Calculated properties

r2SCAN with semicore states predicts that a Ga atom (bonded to 4 O at 1.80 to 1.87 Å) in amorphous InGaZnO4 of low density (5.24 g/cm³) (defect-free, quenched sample 3) (remark: such values missed their lab check; a learned potential made the glass) has a ⁷¹Ga quadrupolar coupling constant C_Q of -16.2 MHz.
LAK on r2SCAN geometries gives a Ga atom (bonded to 4 O; 3.97 Å from the defect) at an O vacancy holding two H (charge 0; as two H on metals; the missing O was bonded to 4 Ga; nearest metals Ga at 1.8 Å, Ga at 2.1 Å, Ga at 2.2 Å, Ga at 2.3 Å and Ga at 3.2 Å) in Ga2O3 in the amorphous phase (remark: such values missed their lab check; a learned potential made the glass) a ⁷¹Ga quadrupolar coupling constant C_Q of 10.9 MHz.